Calculated properties

Calculations on cleavage on the (111) plane of BeSe (F-43m) (with a stepped cut in a cell of 7.31 × 7.31 Å at 60°) with r2SCAN+rVV10 on r2SCAN geometries (remark: not checked against measurements; may depend on the slab's thickness) yield an ideal work of separation to form two relaxed surfaces in the most favorable configuration found with r2SCAN of 1.875 J m-2.
Calculations on one Hf atom on a free-standing octahedral (1T) TiS2 monolayer missing one S atom from the upper face and a nearest S atom from the lower face with HSE06+rVV10 on r2SCAN+rVV10 geometries (remark: not checked against measurements; the empty opening is metastable; at its deepest site the atom has taken the place of one Ti, which it pushed off; a lower state that displaces an atom of the sheet isn't counted) yield a penetration barrier through the sheet from the most stable site of 1.54 eV.
With r2SCAN, we obtain for an In atom (bonded to 5 O; 3.93 Å from the defect) at an O vacancy (charge +2; the missing O was bonded to 3 Ga; nearest metals Ga at 2.4 Å, Ga at 2.7 Å, Ga at 2.9 Å, Ga at 3.3 Å and Ga at 3.5 Å) in amorphous In-Ga-Zn-O (In:Ga:Zn = 1:4:1) (remark: such values missed their lab check, which had only other elements; a learned potential made the glass) a nuclear quadrupole interaction constant C_Q(¹¹⁵In) of 114 MHz and an electric field gradient asymmetry parameter of 0.80.
With r2SCAN, we obtain for an O atom (bonded to 2 In and 2 Zn; 3.01 Å from the defect) at an O vacancy holding one H (charge -1; as H on metal; the missing O was bonded to 2 In and 2 Zn; nearest metals Zn at 1.8 Å, In at 2.3 Å, In at 2.4 Å, Zn at 2.7 Å and Zn at 3.6 Å) in a-In-Zn-O (cation ratio In:Zn = 1:5) (remark: such values missed their lab check; a learned potential made the glass; it may ionize in a larger cell; metals trap two of the electrons, and in HSE06 such forms are almost never as stable as charge +1; the sign means little, as η is near 1) a ¹⁷O NMR quadrupolar coupling parameter C_Q of 2.15 MHz and an electric field gradient asymmetry parameter of 1.
With r2SCAN+rVV10, we obtain for the reaction La-O + HBr → La-Br + H-O of one molecule with one La-O bond in amorphous-phase La2Si2O7 (at one 2.64 Å bond picked as typical, with the attacked La bonded to 8 O, and the leaving O to 1 Si and 3 La at angles of 94°, 98° and 113° to the bond, in the product) (remark: a learned potential made the glass; other bonds change too; the molecule falls apart with no barrier; the attacked bond doesn't fully break) an interatomic distance from the attacked La center to the leaving-group O of 2.74 Å, a distance between the attacked La and the Br of the molecule of 2.90 Å, a distance between the Br of the molecule and the transferred H of 3.92 Å and an internuclear distance r from the migrating H to the leaving-group O of 1.05 Å.
With r2SCAN+rVV10//rev-vdW-DF2, we obtain for scission of surface-bound CH2OH into surface-bound CH2 and OH on the Al/Ru termination of RuAl(110) (remark: not checked against measurements; the slab's lower magnetic state isn't used) a reaction energy relative to isolated adsorbed species, without coadsorbate interactions of -1.14 eV.
With ωB97M-V/SMD//B3LYP-D4, we obtain for the aqueous cleavage of the Sc-N bond of Sc(OH)F(H2O)-NHSc(OH)2(H2O) (a cluster model of ScN) by HF2⁻ (3 further explicit waters, etchant at 1 mol/L, a path on which the metal first binds the new group) (remark: this method missed its lab check; includes the metal's uptake of water; the metal may hold too few waters; forms with a further bridge, which can be much lower, were left out) an electronic energy of the post-reaction complex with respect to the separated reactants of -289.6 kJ/mol.
With B2GP-PLYP-D3(BJ)//ωB97X-D3(BJ), we obtain for the gas-phase dissociation Cu(acac)(NMe3) → Cu(NMe3) + acac (acac: acetylacetonato) (remark: not checked against measurements) a bond dissociation energy at 0 K of 4.27 eV.
Calculations on an O atom (bonded to 1 In and 2 Ga; to 3 Ga without the defect; 1.77 Å from the defect) at an O vacancy (charge +2; the missing O was bonded to 1 In, 2 Ga and 1 Zn; nearest metals In at 2.2 Å, Ga at 2.3 Å, Ga at 2.3 Å, Zn at 2.4 Å and Ga at 3.2 Å) in amorphous In-Ga-Zn-O (In:Ga:Zn = 1:2:1) with HSE06 on r2SCAN geometries (remark: such values missed their lab check; a learned potential made the glass; includes a lasting rearrangement of the glass) yield a ¹⁷O NMR quadrupolar coupling parameter C_Q of 6.20 MHz.
Calculations on the GaAs(110)-supported Fe_2 cluster (bare support) (unreacted with the surface) with r2SCAN+rVV10 (remark: this method missed its lab check; an atom lies within the surface; rests on an intact structure that is metastable against reacting with the surface; the flat form isn't level) yield an energy of the non-flat (heaped or upright) geometry referenced to the flat-lying geometry of 0.21 eV.
Calculations on the reaction LaI2* + Cl* + HI(g) → LaI3* + HCl(g) at a top La atom (originally bonded to 8 Cl) on (10-10) surface of LaCl3 (1.96 nm² cell) with ωB97M-V//r2SCAN+rVV10 (remark: not checked against measurements; a state may be metastable) yield a reaction energy of ligand uptake of 0.14 eV.
Calculations on MoCl4* dissociation to MoCl3* + Cl* on CO/Mo(110) with 10.7 CO species/nm² (1.12 nm² cell) with optB88-vdW//rev-vdW-DF2 (remark: the same calculation in rev-vdW-DF2 missed its lab check on clean surfaces' barriers; it may split as it lands; a ligand has nearly left the adsorbed molecule; the saddle has no imaginary mode on a rigid slab) yield a transition-state energy relative to the adsorbed reactant of 0.70 eV.
Calculations on CHNCH* dissociation to CHNC* + H* at the (111) surface of platinum with optB88-vdW//rev-vdW-DF2 (remark: the same calculation in rev-vdW-DF2 missed its lab check) yield a transition-state energy relative to the adsorbed reactant of 1.00 eV.
Calculations on interstitial B in C (Fd-3m) (net spin 0 μB at charge -1 and 1 μB at charge -2, in a metastable form at charge -1) with DD-r2SCAN (remark: the same atoms are lower as another defect; such values missed their lab check) yield a vertical luminescence energy for conduction-band electron capture, initial defect charge -1 of 0.29 eV, a vertical defect-to-conduction-band transition energy, initial charge -2 of 0.86 eV, a vertical emission energy for radiative hole capture at charge state -2 of 4.73 eV and a vertical absorption energy for exciting a valence band electron to the defect at charge -1 of 5.30 eV.
Calculations on Br_F in cubic calcium fluoride with r2SCAN with HSE06 band edges (remark: a charge may not be stable; the host's gap may be too narrow) yield an E(+/0) - E_VBM of 2.21 eV and an E_CBM - E(+/0) of 7.24 eV.
Calculations on the recoil ejection of AlF from the surface of initially bare Al(111), then modified (added F: 21.8 per nm²) (kick along the outward normal to the group AlF as a whole with ligands that it shared with its neighbours, which has 3 Al-Al, 5 Al-F and 1 F-Al bonds to the surface and whose Al lies 1.01 Å below the highest atom, 0.83 nm² cell at 0 K) with r2SCAN (remark: this method missed its lab check on differences between elements' cohesive energies) yield an unrelaxed removal energy of neutral AlF (all atoms fixed) of 10.95 eV.
With G0W0@ωB97X-D3(BJ)//ωB97X-D3(BJ), we obtain for gaseous MoSF3 (name: trifluorosulfidomolybdenum) (remark: not checked against measurements) an ionization energy of occupied level 7, counted from the highest, degenerate levels grouped of 15.6 eV, an ionization energy of occupied level 8, counted from the highest, degenerate levels grouped of 16.0 eV, an ionization energy of occupied level 9, counted from the highest, degenerate levels grouped of 16.6 eV, an ionization energy of occupied level 10, counted from the highest, degenerate levels grouped of 16.9 eV, an ionization energy of occupied level 11, counted from the highest, degenerate levels grouped of 17.3 eV and an ionization energy of occupied level 12, counted from the highest, degenerate levels grouped of 21.5 eV.
With r2SCAN+rVV10, we obtain for the band of the antisymmetric C-H stretch of CH3 bonded to N (the higher in wavenumber of 2 such; 5 modes per cell) at the reacting site after the step O-H* + Hf(NMe2)4 → O-Hf(NMe2)3* + HNMe2 on (OH + H)/AlN(10-10) at full coverage (one OH atop each surface Al, one H atop each surface N) (0.9 nm² cell) (remark: noisy force constants; the product may have lower forms) a minimum harmonic wavenumber among the band's modes of 3030 cm^-1, a ν̃_harm of the band's highest-wavenumber component of 3072 cm^-1, a harmonic infrared absorption frequency for surface-normal polarisation of 3032 cm^-1 and an ω_harm (E ∥ surface) of 3056 cm^-1.
Calculations on an F atom (bonded to B; one of 3 alike) of intact adsorbed BF3 on hydroxylated anatase TiO2 (001) facet with 4.7 singly coordinated OH groups per nm² (coverage 0.78 per nm²) with HSE06 ΔSCF on r2SCAN+rVV10 geometries (remark: its lab check passed, but had no case like this; the real surface's full reconstruction is left out) yield a F 1s BE (vs. E_vac of the adsorbate-free surface, one-point calibration to experiment) of 691.07 eV.
Calculations on subsurface interstitial O under the Si-terminated PtSi(011) surface (axes b < a < c, the most weakly bound atom of an adsorbed layer of 5.1 O atoms/nm² (4 per cell), with the others left on the surface, most stable site up to 2.37 Å deep) with RPBE on rescaled rev-vdW-DF2 geometries (remark: the same calculation in rev-vdW-DF2 missed its lab check on pure metals; the layer reconstructs the surface, and other reconstructions may be lower; a whole plane shifted sideways, so it may depend on the slab's size; metastable, as a structure with a displaced host atom lies over 1 eV lower) yield an energy referenced to oxygen adsorbed on the surface of 2.79 eV.
With HSE06-D3(BJ)//r2SCAN+rVV10, we obtain for the reaction Ga(tfac)* + 2 F* → Ga vacancy + GaF2(tfac)(g) (tfac = trifluoroacetylacetonate) at a top Ga atom (originally bonded to 5 F) on GaF3(01-12) surface at its five-coordinated site (2.01 nm² cell) (remark: not checked against measurements) an energy change on desorption of the etch product of 4.28 eV.
Calculations on the reaction Ir(cod)(Cp)* → Ir(cyclo[CCH2CH2CHCHCH2CH2CH])(Cp)* + H* on Ir(211) precovered with 7.7 NH per nm² (1.82 nm² cell, cod: 1,5-cyclooctadiene) with harmonic transition-state theory on rev-vdW-DF2 (remark: this method missed its lab check on clean surfaces' barriers; an adsorbate's ring lies on the surface, and has nearly left its metal; may be too fast, as any rise to the separated fragments isn't counted) yield a log10 of the forward rate coefficient in s⁻¹ at 200 °C of 4.4, a log10 of the forward rate coefficient in s⁻¹ at 300 °C of 6.2 and a log10 of the forward rate coefficient in s⁻¹ at 400 °C of 7.4.
With r2SCAN with a full core hole, we obtain for an O atom (of a hydroxyl; neighbours Zn at 1.96 Å (which has 5 O), Zn at 2.11 Å (5 O), In at 2.26 Å (5 O); H at 0.974 Å; 0.97 Å from the defect) at interstitial H (charge +1; as a hydroxyl; nearest metals Zn at 2.3 Å, Zn at 2.4 Å, In at 2.5 Å, Ga at 2.7 Å and Ga at 3.4 Å) in amorphous InGaZnO4 with a low mass density of 5.53 g cm⁻³ (1 eV broadening, energy scale calibrated to ZnO's measured peak) (remark: such values missed their lab check; a learned potential made the glass) a leading-edge position of the O K-edge XAS at σ_abs = 0.25 Mb of 533.81 eV, a normalized first moment of the O K-edge XAS spectrum over 528–548 eV of 539.35 eV, a 1st peak energy in O K-XANES (of 2 peaks) of 536.8 eV and an energy of the 2nd of 2 peaks in the O K-edge XANES of 539.4 eV.
Calculations on the gas-phase protolysis Ti(N(CH3)2)3Cp + HI → Ti(N(CH3)2)2CpI + HN(CH3)2 with PBE0-D3(BJ)//ωB97X-D3(BJ) (remark: the same calculation in ωB97M-V missed its lab check on transition metals' reaction enthalpies) yield an enthalpy of reaction at 298 K of -109.1 kJ/mol.